rev-vdW-DF2 gives solid Ir(C15H26P)(CO) (C15H26P has SMILES CCP(CC)CC[c-]1c(C)c(C)c(C)c1C) (molecular solid, space group: P21/c, formula units per primitive cell: 4) a crystal density of 1.920 g/cm³ and a lattice parameter along the unique axis of 16.556 Å. PBEsol predicts that TaC in the amorphous state (melt-and-quench method) (remark: some light atoms bonded to each other; a learned potential made the glass) has a mass density ρ of 13.2 g/cm³ and a volume change from the Fm-3m crystal with as many atoms (uncertain by 0.5 points or more) of 10.6 %. PBEsol predicts that Ti₅₄Si₃₆N₁₀ in the amorphous state (melt-and-quench method) (remark: a learned potential made the glass) has a mass density ρ of 4.39 g/cm³. rev-vdW-DF2 predicts that solid Hf(NO3)4 (molecular crystal, space group P21/c, 4 formula units per primitive cell, hypothetical packing copied from the Ti analogue) has a crystal density of 3.119 g/cm³, a lattice parameter along the unique axis of 13.606 Å and a lowest optical phonon frequency at Γ of 18 cm^-1. r2SCAN+rVV10 gives polar orthorhombic (Pca21) Hf0.5Zr0.5O2 with Ge on 3.12% of the cation sites and uncompensated vacancies on 1.56% of the O sites (stress-free, one quasi-random Zr16Hf15GeO63 cell) a theoretical density of 8.063 g/cm³ and an effective polar phonon frequency ω_eff of 300 cm^-1. r2SCAN+rVV10 gives wurtzite Al₀.₆₇Sc₀.₃₃N doped with 16.7% B on the cation sites (zero stress, one Al₂₄Sc₁₆B₈N₄₈ special quasirandom structure (SQS)) a theoretical density of 3.386 g/cm³, an effective polar phonon frequency perpendicular to c of 582 cm^-1 and an effective polar phonon frequency along c of 434 cm^-1. r2SCAN+rVV10 gives wurtzite AlN doped with 25% Dy on the cation sites (zero stress, one Al₃₆Dy₁₂N₄₈ special quasirandom structure (SQS)) a theoretical density of 5.194 g/cm³, an effective polar phonon frequency perpendicular to c of 569 cm^-1 and an effective polar phonon frequency along c of 485 cm^-1. PBEsol gives randomly placed Ge atoms on Si sites in CoSi (P213) (3.1 per 100 lattice sites, or 6% of the Si sites) a calculated density of 7.01 g/cm³ and a volumetric strain with respect to the ideal crystal with an equal number of sites (error bar of at least 0.5 percentage points) of 0.8 %. rev-vdW-DF2 gives solid Au(CNtBu)(CF3) (CF3 has SMILES F[C-](F)F) (molecular crystal, SG P21/c, 8 f.u./primitive cell, disordered structure treated as ordered) (remark: the crystal's structure is less sure, from a coarse mesh) a crystal density of 2.586 g/cm³ and a lattice parameter along the unique axis of 16.755 Å. r2SCAN+rVV10 predicts that Be-substituted m-phase ZrO₂ (P21/c) with a Be cation fraction of 3.12% and a compensating O-vacancy fraction of 1.56% (zero stress, one Zr₃₁BeO₆₃ special quasirandom structure (SQS)) has a theoretical density of 5.696 g/cm³ and an effective polar phonon frequency ω_eff of 351 cm^-1. PBEsol predicts that randomly placed Nb atoms on Al sites in Al3Nb (I4/mmm) (D022 structure, 6.2 per 100 lattice sites, or 8% of the Al sites) has a calculated density of 4.93 g/cm³ and a volumetric strain with respect to the ideal crystal with an equal number of sites (error bar of at least 0.5 percentage points) of 2.3 %. rev-vdW-DF2 gives solid Mo(iPr-guan)(C3H7N)Cl3 (C3H7N has SMILES CC(C)[N-2]) (hypothetical molecular crystal isostructural with the W analogue, space group P1̄, 2 f.u. per primitive cell, ordered approximation to a disordered crystal) a crystal density of 1.518 g/cm³.